Computed values

We ran PBE0 on MgSiSbAs (I2₁2₁2₁) and found that its computed band gap is 1.87 eV.
When MoTa₆ (I4/mmm) is calculated with PET-OMat-S (machine-learned potential), the average volume per atom is 17.8 A^3/atom.
When InPd₄Ni (Cmmm) (at 3 GPa) is calculated with r²SCAN+rVV10, the magnetic moment per atom is 0.19 μ_B/atom.
When La₆SbBi₅ (C2/m) is calculated with PBEsol, the D(E) averaged from about 0.4 eV below to about 0.4 eV above E_F is 0.214 states/eV per atom.
We ran r²SCAN+D3(BJ) on 1T-hafnium ditelluride and found that its D(E) averaged from about 0.2 eV below to about 0.2 eV above E_F is 0.161 states/eV per atom and its ⟨v_F⟩ is 3.653 10⁵ m/s.
When CoInI₃ (C2/m) is calculated with rev-vdW-DF2, the largest local magnetic moment (spin contribution) is 2.212 μ_B.
We ran vdW-DF2 on In3N2Sb (P31m) (-1% uniaxial strain along [0001]) and found that its D(E) averaged from about 0.4 eV below to about 0.4 eV above E_F is 0.226 states/eV per atom.
When Bi₂ScKO₆ (R3) is calculated with LDA (remark: doubtful: it includes the strain energy of another functional's geometry), the heat of formation is -2.04 eV per atom.
We ran r²SCAN+rVV10 on Ni₈IrTa₂ (C2/m) (remark: doubtful: it includes the strain energy of another functional's geometry) and found that its heat of formation is -0.23 eV per atom.
When CsSe₃ (P1̄) (+1.6% uniaxial strain along [001]) is calculated with LDA, the direction-averaged hole mass m_h (harmonic mean) is 2.341 m_0.
When Cd4SSe2Te (Pmm2) (at 2 GPa) is calculated with r²SCAN, the effective mass of electrons is 0.10 m_0.
We ran PET-OMAD-S (machine-learned potential) on Au3Sn4 (C2/m) and found that its average volume per atom is 23.4 A^3/atom.
When CuAuPtSc (Pmmm) (+2.25% biaxial strain in the (001) plane, other dimensions held) is calculated with HSE06, the computed band gap is 0.00 eV.
We ran WC on KIBr₆ (P1̄) (remark: doubtful: it includes the strain energy of another functional's geometry) and found that its heat of formation is -0.67 eV per atom.
We ran LAK on AlGa₃Sb₄ (Cm) and found that its average volume per atom is 30.7 A^3/atom.
When Ti₃PbO₇ (P2₁/m) (-3% uniaxial strain along [100]) is calculated with AM05, the computed E_g (direct) is 2.393 eV.
When Pb2STe (C2/m) is calculated with PET-OMat-S (machine-learned potential), the average volume per atom is 31.0 A^3/atom.
We ran mBJ on SnSi₂O₆ (C222) (-1.2% biaxial strain in the (001) plane) and found that its computed band gap is 5.76 eV.
When Ba3Sc2Bi4 (C2/m) (+0.75% biaxial strain in the (100) plane) is calculated with PBEsol (remark: doubtful: the gap is so narrow that the bands may be inverted), the direction-averaged hole mass m_h (harmonic mean) is 0.390 m_0.
When ScSi2 (P6/mmm) is calculated with rSCAN (remark: doubtful: it includes the strain energy of another functional's geometry), the ΔE relative to Cmcm is 159.7 meV per atom.
We ran r²SCAN on HgPb₇Se₇Te (P3m1) and found that its density is 6.683 g cm⁻³, its average distance from each atom to its closest neighbor is 2.954 Å, its unit-cell edge length a is 5.198 Å, its cell length c is 24.75 Å and its average of the 4 shortest interatomic distances from the Pb site is 3.006 Å.
When SrO₆Br₂ (C2/c) is calculated with rMGGAC, the direction-averaged hole mass m_h (harmonic mean) is 2.388 m_0.
When Cu₂Ta (I4/mmm) is calculated with RPA@r²SCAN, the heat of formation is 0.12 eV per atom.
We ran r²SCAN on Pd₃Cu₃V₂ (Fmmm) and found that its polycrystalline longitudinal sound velocity is 4.888 km/s, its speed of sound (shear waves, polycrystal) is 2.305 km/s and its Θ_D (elastic) is 322.7 K.